{"formula": "H-covered Si(001)-(2×1) with rebonded SB step edges, apart from the reacting sites", "case": "reaction AsH3(g) → AsH2* + H* (dissociative adsorption) at the two atoms of the upper terrace's last dimer (bare Si and bare Si), 4.73 nm² slab cell", "xc": "transition-state theory on rev-vdW-DF2//r2SCAN+rVV10", "remark": "r2SCAN+rVV10 missed its lab check on barriers", "log10[k(800 °C)/s⁻¹], starting from the adsorbed state": 10.9, "log10[k(1000 °C)/s⁻¹], starting from the adsorbed state": 11.2}